Simulation summary

| compound | case | method | remark | E_mix (reference: WSTe and MoSTe sheets of the same type) [meV atom⁻¹] |
|---|---|---|---|---|
| ordered Mo0.5W0.5STe | two-dimensional structure | PET-MAD-S 1.6 (machine-learned potential) | doubtful: the cell and its end members may not have kept one structure | 3.447 |